DFT results

When the etch step (*Ge)(*GeH)GeCl2 → the surface without it + GeCl2(g) (GeCl2 leaving; once the site has reacted with 1 HCl) on Ge(110) with a single hydrogen atom chemisorbed on each first-layer germanium atom (computational cell spanning 1.36 nm² in the surface plane) is calculated with RPBE//r2SCAN+rVV10 (remark: r2SCAN+rVV10 missed its lab check on desorption), the reaction energy to separated products is -0.77 eV and the desorption energy E$_{des}$ of the volatile product is -0.22 eV. When the SiH$_{2}$(OSiH$_{3}$)–OSiH$_{3}$ + F⁻ reaction in water (Si–O cleavage, cluster model of HSQ) (3 additional explicit water molecules, 1 M etchant, associative mechanism) is calculated with LC-ωPBE-D3(BJ)/SMD//B3LYP-D4 (remark: this method missed its lab check; the change with temperature is unreliable; rough, as its top isn't a saddle), the log10(k$_{Eyring}$/s⁻¹) per bond at 80 °C with 1 mol/L etchant is 0.2.